[Sn(HO2)2(OH)2(H2O)2] in aqueous solution, octahedral, singlet, ligand bound by 2 O, protonated at O ×2; ligand, in any protonation state: peroxide / ωB97M-V/SMD//B3LYP-D4 with no outer waters / lowest Wiberg bond order from Sn to the ligand's O: 0.51 / highest Wiberg bond order from Sn to the ligand's O: 0.52 / lowest Wiberg bond order from Sn to hydroxide: 0.63 / highest Wiberg bond order from Sn to hydroxide: 0.64 / lowest Wiberg bond order from Sn to water: 0.28 / highest Wiberg bond order from Sn to water: 0.30